DFT results

Task: estimate the PBEsol result for Ti₄RuCo₄Ni (P4/mmm).
Answer: D(E) averaged from about 0.2 eV below to about 0.2 eV above EF 0.973 states/eV per atom

Task: estimate the HISS result for infinite-layer SrCuO₂ (P4/mmm).
Answer: D(E) averaged from about 0.2 eV below to about 0.2 eV above EF 0.135 states/eV per atom